Simulation summary

DFT (r2SCAN) run on O vacancy–Cl complex near the amorphous Al2O3/bixbyite In2O3(001) interface, at a depth of 2.4 Å from interface 1 in bixbyite In2O3 (remark: one site in one model; shallow levels aren't counted) finished: stable charge across the gap of bixbyite In2O3 = 1 e